monoclinic wolframite-type CuWO4 (P2/c, monoclinic) (+2% equibiaxial strain in (010)) was studied in r2SCAN (remark: not the ground state), where its total magnetic moment per atom equals 0.17 μB/atom.